Simulation summary

Al2InSc4N7 (space group #160) by PBEsol -> lowest optical phonon at the zone centre (negative if imaginary) 84.72 cm⁻¹, mean electronic relative permittivity 8.775, mean lattice thermal conductivity at 300 K 11.01 W/(m K), lattice thermal conductivity across the c axis at 300 K 12.11 W/(m K), lattice thermal conductivity along the c axis at 300 K 8.807 W/(m K), mean lattice thermal conductivity at 300 K with a single isotope of each element 11.01 W/(m K)
Ba3La (space group P-6m2) by HSE06 -> bulk modulus 11 GPa
NbPd2 (space group I4/mmm) by PET-OMAD-S (machine-learned potential) -> formation energy -0.41 eV per atom
quaternary Heusler SnNiCoMn, -0.5% biaxial strain in the (001) plane by PBEsol+DMFT -> calculated band gap 0.00 eV
K2HSCl (space group #11) by PBEsol -> elastic Debye temperature 208.8 K
In2AuPd (space group #225), on the lattice of PdNiIn2 by PBEsol -> density of states within about 0.2 eV of the Fermi level 0.221 states/eV per atom, mean Fermi velocity 12.35 10⁵ m/s
Pb2HgCl4 (space group #12) by PBEsol -> volume 34.5 Å³ per atom
AlCdPSe (space group #160) by PBEsol -> calculated smallest direct gap 1.394 eV
LaCeIr2Ga6 (space group Amm2) by PBEsol -> volume 19.0 Å³ per atom
Al8NP7 (space group #115), at 6 GPa by r2SCAN -> lattice constant a 7.415 Å, lattice constant c 5.195 Å, density 2.597 g/cm³, mean distance to the nearest neighbour 2.188 Å, shortest distance from Al to its first shell of neighbours 1.950 Å, longest distance from Al to its first shell of neighbours 2.339 Å
CsRbK2I4 (space group P2/m) by TPSS (remark: doubtful: it includes the strain energy of another functional's geometry) -> formation energy -1.63 eV per atom
Co2FePb (space group Fm-3m) by HSE06 -> calculated band gap 0.00 eV
Al6GaBN8 (space group #216) by r2SCAN -> formation energy -1.35 eV per atom
GaGe2P (space group #122) by PET-OMat-S (machine-learned potential) -> lowest optical phonon at the zone centre (negative if imaginary) 80.19 cm⁻¹, mean lattice thermal conductivity at 300 K 17.75 W/(m K), lattice thermal conductivity across the c axis at 300 K 18.69 W/(m K), lattice thermal conductivity along the c axis at 300 K 15.87 W/(m K), mean lattice thermal conductivity at 300 K with a single isotope of each element 18.73 W/(m K)
Al4Ru5Nb (space group #123) by HSE06 -> bulk modulus 231 GPa
alpha-Ta2C (space group P-3m1), +1.6% biaxial strain in the (11-20) plane, other dimensions held by r2SCAN (remark: doubtful) -> mean Fermi velocity 4.359 10⁵ m/s, energy relative to the unstrained cell 13.97 meV/atom
CsNaLiF3 (space group I4mm) by PET-MAD-S 1.6 (machine-learned potential) -> volume 15.3 Å³ per atom
YNi3Ag2 (space group P6/mmm) by MACE-MPA-0 (machine-learned potential) -> bulk modulus 123 GPa
Mg2Cd4Se5Te (space group #156), at 0.5 GPa by HSE06 -> calculated smallest direct gap 1.070 eV
RhScLiSb (space group #216) by HSE06 -> formation energy -1.07 eV per atom
Au2Cu2TiS4 (space group I-42m) by PET-MAD-S 1.6 (machine-learned potential) -> lowest optical phonon at the zone centre (negative if imaginary) -64.55 cm⁻¹
Hf2PbCaO6 (space group #44), +3% biaxial strain in the (100) plane, other dimensions held by r2SCAN -> lowest optical phonon at the zone centre (negative if imaginary) -59.38 cm⁻¹, mean electronic relative permittivity 4.897, long-wavelength refractive index (mean over directions) 2.213
zinc-blende magnesium selenide (space group #216), -2.25% biaxial strain in the (110) plane, other dimensions held by HSE06 -> calculated smallest direct gap 3.792 eV; vs lab value: unstrained MgSe (zinc blende, F-43m): band gap 4.05 eV (300 K)
CoFeMn2Y2Ge4 (space group #21) by r2SCAN (remark: without LO-TO splitting) -> highest zone-center phonon 276 cm⁻¹
Sb2N2TeSe (space group #2) by PBEsol+D3(BJ) -> electron effective mass 0.79 electron masses
NbTaZr (space group #107), on the lattice of TiTaNb by PBEsol -> mean distance to the nearest neighbour 2.764 Å, mean distance from the Zr site to its 14 nearest neighbours 3.019 Å
Rh3Mo2Mg (space group #123) by HSE06 -> formation energy -0.33 eV per atom
MoHfCN (space group #157) by PBEsol -> density of states within about 0.4 eV of the Fermi level 0.437 states/eV per atom, shear modulus (Hill average) 117.0 GPa, Young's modulus (Hill average) 305.8 GPa, elastic constant C11 387.9 GPa, elastic constant C12 219.6 GPa, elastic constant C13 155.7 GPa
Sn2VTa (space group #107) by r2SCAN -> density 9.386 g/cm³, mean distance to the nearest neighbour 2.778 Å, mean distance from V to its 13 nearest neighbours 2.960 Å, mean distance from Ta to its 13 nearest neighbours 2.973 Å
Cu2LaCaAs2 (space group #164) by r2SCAN -> volume 20.7 Å³ per atom
BiRb3Se4 (space group #217) by HSE06 -> calculated smallest direct gap 1.814 eV
Ti2ZrSi2 (space group #127) by HSE06 (remark: without LO-TO splitting) -> highest zone-center phonon 434 cm⁻¹